Calculations on monoclinic MgNi15Si8O32 in C2/m, monoclinic with r2SCAN+U yield a calculated band gap of 3.69 eV.
Calculations on interstitial B in MgRu2O6 in P42/mnm with r²SCAN (remark: may include the filling of a band) yield a binding energy of an extra boron atom to the host lattice of 4.16 eV.
Calculations on La2Zn5Sn in Amm2 with r2SCAN+rVV10 yield a net magnetization of 0.00 μB per atom.
With r2SCAN+rVV10, we obtain for rhombohedral Dy2SeS in R3m, rhombohedral an elastic shear modulus of 58 GPa and an elastic modulus of 144 GPa.
Calculations on rhombohedral Ra3Y(BO3)3 in R-3, rhombohedral with HSE06 yield a calculated band gap of 5.78 eV.
Calculations on a neutral In vacancy in Hf2Rh3In2 in R-3m with r²SCAN yield a total magnetic moment difference (cell with one vacancy minus perfect cell) of 0.00 Bohr magnetons.
Calculations on wurtz-kesterite Li2ZnSnS4 with r2SCAN+rVV10 yield a cell volume per atom of 21.1 Å³/atom.
With r2SCAN+U, we obtain for the (1-11) surface of Y16Mo15O48Se in P-1 a surface formation energy of 1.37 J/m^2.
Calculations on tetragonal ZrZnAl2 in P4/mmm, tetragonal with r²SCAN yield a bulk modulus B of 112 GPa.
With r²SCAN, we obtain for K3As2Te4 in C2/c a cell volume per atom of 40.5 Å³/atom.
Calculations on tetragonal BiGa2S4 in P4/nnc, tetragonal with HSE06 yield a calculated direct band gap of 3.44 eV.
With r²SCAN, we obtain for a dilute Cl solute in Ti5Si2C3 in R-3m a C-site substitutional solution enthalpy of Cl of 0.91 eV, a solution energy of Cl on the C site at saturation of 3.39 eV and a ΔV per Cl-for-C substitution of 8.4 Å^3.